Simulation summary

B2Fe2N3Y3 (space group #139) was studied in PBEsol, where its calculated bandgap equals 0.00 eV.
Within HSEsol+SOC, the (110) surface of CaY2Se4 (space group Imma) (5.8 Å film) is found to have a calculated bandgap of 2.90 eV.